First-principles data

C13H14N6O3 (P-1) was studied in r²SCAN+rVV10, where its electron mass (at 12° from b) equals 14 m_e and its electron mass (at 20° from [101]) equals 46 m_e. hexagonal K2MnF6 was studied in r²SCAN+U, where its electron mass (in the ab plane) equals 6.2 m_e. Within DFT (r2SCAN), SrPtGeO5 (C2/c) is found to have an electron mass (at 11° from the normal to the bc plane) of 0.59 m_e, an electron mass (along b) of 0.71 m_e and an electron mass (at 11° from c) of 3.0 m_e. Within r²SCAN+U, Ba2LaCr2TaO8 (P4/mmm) is found to have an electron mass (in the ab plane) of 0.31 m_e. Within DFT (r2SCAN), TlCrO4Br (C2/m) is found to have an electron mass (at 2° from the normal to the ab plane) of 1.1 m_e, an electron mass (along b) of 2.2 m_e and an electron mass (at 2° from a) of 2.6 m_e. FrBa2Zn2F9 (R3m) was studied in DFT (r2SCAN), where its electron mass (in the ab plane) equals 0.46 m_e and its electron mass (along c) equals 0.50 m_e. Within r²SCAN+U, FeAuO3 (C2/m) is found to have an electron mass (along b) of 0.49 m_e, an electron mass (at 35° from [101]) of 1.5 m_e and an electron mass (at 22° from [10−1]) of 7.2 m_e. Within r²SCAN+rVV10, Cs2IF (P4/nmm) is found to have an electron mass (in the ab plane) of 0.38 m_e and an electron mass (along c) of 0.51 m_e. Within r²SCAN+rVV10, Cs2RbAg3Sb2 (R-3m) is found to have an electron mass (in the ab plane) of 0.32 m_e and an electron mass (along c) of 1.4 m_e. Within r²SCAN+rVV10, CsTlY2S4 (P-6m2) is found to have an electron mass (in the ab plane) of 0.52 m_e. Within DFT (r2SCAN), ThAu2P2 (P-3m1) is found to have an electron mass (in the ab plane) of 0.28 m_e and an electron mass (along c) of 0.21 m_e. LiBSe3 (P-1) was studied in DFT (r2SCAN), where its electron mass (at 5° from [1−10]) equals 0.21 m_e, its electron mass (at 3° from c) equals 2.1 m_e and its electron mass (at 20° from [110]) equals 18 m_e. Within DFT (r2SCAN), Ba3LaAl2O8 (P2/c) is found to have an electron mass (along c) of 2.9 m_e. Within r²SCAN+rVV10, Li2ThSb2 (P-3m1) is found to have an electron mass (in the ab plane) of 0.44 m_e and an electron mass (along c) of 0.62 m_e. CuScCl4 (C2/c) was studied in r²SCAN+rVV10, where its electron mass (at 17° from a) equals 1.3 m_e, its electron mass (along b) equals 2.5 m_e and its electron mass (at 17° from the normal to the ab plane) equals 3.2 m_e. Within DFT (r2SCAN), Ce2AcUS8 (Pmmm) is found to have an electron mass (along b) of 8.7 m_e, an electron mass (along a) of 13 m_e and an electron mass (along c) of 35 m_e. TbYO2(O2) (Cm) was studied in DFT (r2SCAN), where its electron mass (along [10−1]) equals 0.61 m_e, its electron mass (along b) equals 1.8 m_e and its electron mass (at 2° from [101]) equals 11 m_e. Within r²SCAN+U, ZnNiPdF6 (P-31c) is found to have an electron mass (in the ab plane) of 3.6 m_e and an electron mass (along c) of 2.2 m_e. MgGeSe3 (P21/m) was studied in r²SCAN+rVV10, where its electron mass (along b) equals 0.14 m_e, its electron mass (at 16° from [10−1]) equals 0.52 m_e and its electron mass (at 13° from [101]) equals 3.4 m_e. Na3MnCr2O6 (C2/m) was studied in r²SCAN+U, where its electron mass (along b) equals 8.4 m_e, its electron mass (at 3° from the normal to the bc plane) equals 17 m_e and its electron mass (at 3° from c) equals 38 m_e. Rb3CeV2O8 (P-3m1) was studied in r²SCAN+U, where its electron mass (in the ab plane) equals 1.5 m_e and its electron mass (along c) equals 3.2 m_e. KYC8O8 (P4/mcc) was studied in DFT (r2SCAN), where its electron mass (in the ab plane) equals 1.4 m_e and its electron mass (along c) equals 1.3 m_e. Within r²SCAN+U, Mn2FeMoO6 (P1) is found to have an electron mass (at 16° from the normal to the bc plane) of 1.0 m_e, an electron mass (at 35° from b) of 3.1 m_e and an electron mass (at 37° from c) of 7.2 m_e. Within r²SCAN+rVV10, C16H28N2NiO10S4 (P-1) is found to have an electron mass (at 9° from a) of 0.66 m_e and an electron mass (at 19° from the normal to the ac plane) of 2.6 m_e.